DFT results

We ran r2SCAN+D3(BJ) on Al2B3P4As (R3m) and found that its hole eff. mass (directional harmonic avg.) is 0.397 m_e.